V₃C (space group #63), substitutional sulfur on the carbon site (S_{C}), 1 in every 6 substituted / r2SCAN / density of states within about 0.4 eV of the Fermi energy: 0.505 states/eV per atom
InAl₂BN₄ (space group #111), neutral aluminum on the indium site (AlIn), 32-atom supercell, elemental reference states / PBEsol / energy of formation: -3.53 eV
InGa₃TeSe₂S (space group #6) / HSE06+D3(BJ) (remark: doubtful: it includes the strain energy of another functional's geometry) / heat of formation: -0.57 eV per atom
V4AuSiC2 (space group P-6m2) / PBEsol / bulk modulus B0: 216 GPa
Sr₈Sb₅Te (space group #82), substitutional germanium on the antimony site (GeSb) (site 1 of 2), 1 in every 10 substituted / HSE06 / density of states within about 0.4 eV of the Fermi energy: 0.381 states/eV per atom
CuBS2 (space group I-42d), Zr substituting for Cu, 1 in 10 / r2SCAN / lattice parameter a: 5.051 angstrom / unit-cell parameter c: 9.019 angstrom / average distance from the dopant site to its 4 nearest neighbors: 2.465 angstrom / relative change in volume per atom: 2.284 %
Mg₃Zn₄O₇ (space group #12), neutral zinc vacancy defect (VZn) (site 1 of 2), 42-atom host supercell / r²SCAN+D3(BJ)-ATM / net spin magnetic moment per cell: 1.982 μ_B / maximum spin magnetic moment on a single atom: 0.187 μ_B
Pd₄Zn₂GaSn (space group #123), substitutional aluminum on the zinc site (AlZn) (14-fold site), 1 in every 8 substituted / PBEsol / density of states within about 0.4 eV of the Fermi energy: 0.382 states/eV per atom
Mg₄In₃Ga (space group #123), (110) face, 9.1 Å thick film / HSE06 / workfunction: 3.96 eV
Ti₄TaNb₃Te₄ (space group #107) / rev-vdW-DF2 / heat of formation: -0.45 eV per atom
Na₂SrO₂ (space group #164), (112̄0) face, 9.4 Å thick film / TM / calculated band-gap energy: 1.71 eV
Sc₈C₃Se₃O (space group #166), substitutional phosphorus on the carbon site (PC), 1 in every 6 substituted / HSE06 / substitution energy: -0.81 eV
Sr₂AgZn (space group #123) / PBEsol / bulk modulus B0: 31 GPa
Ba3YNb2O9 (space group P-3m1), neutral Ba vacancy (site 1 of 2), 30-atom cell, from the pure elements / optB88-vdW (remark: doubtful: it includes the strain energy of another functional's geometry) / energy of formation: 3.78 eV
Sr₃Ir₄Sn₄ (space group #121), neutral strontium vacancy defect (VSr), 33-atom host supercell / MS-PBEl / density of states within about 0.4 eV of the Fermi energy: 0.513 states/eV per atom
YNi₂Cu₄ (space group #139) / r2SCAN / volume per atom: 13.3 Å3/atom
Ni₃Cu (space group #166) / r2SCAN / density of states within about 0.2 eV of the Fermi energy: 1.068 states/eV per atom / average vF: 3.058 10⁵ m/s / spin polarisation of the electronic states near the Fermi level: -71.88 % / maximum spin magnetic moment on a single atom: 0.759 μ_B
Ga₃SeS₂ (space group #8) / rVV10 / heat of formation: -0.68 eV per atom
RuIr₄ (space group #166) / PET-OMAD-S (machine-learned potential) (remark: without LO-TO splitting) / highest-frequency Γ mode without LO–TO splitting: 223 cm⁻¹
BeZnTe2 (space group I-42d), B substituting for Zn, 1 in 8 / r2SCAN (remark: doubtful) / net spin magnetic moment per cell: 0.111 μ_B / maximum spin magnetic moment on a single atom: 0.039 μ_B
Cs₄RhO₄ (space group #12), (010) face, 13.2 Å thick film / PBEsol / maximum spin magnetic moment on a single atom: 1.332 μ_B
Mn₂Ga₂Sn (space group #164), (101̄0) face, 7.5 Å thick film / r2SCAN / density of states within about 0.2 eV of the Fermi energy: 0.481 states/eV per atom / spin polarisation of the electronic states near the Fermi level: -12.45 % / maximum spin magnetic moment on a single atom: 3.931 μ_B
Rh3Cu (space group I4/mmm), Li substituting for Cu, 1 in 8 / PBEsol+DMFT / maximum dynamically screened moment of a d shell in the paramagnetic state: 0.134 μ_B / max. d-shell μ_inst: 1.289 μ_B
CsYIn₂Cl₆ (space group #146), neutral yttrium on the indium site (YIn) (site 2 of 2), 30-atom supercell, elemental reference states / PBEsol / energy of formation: -0.13 eV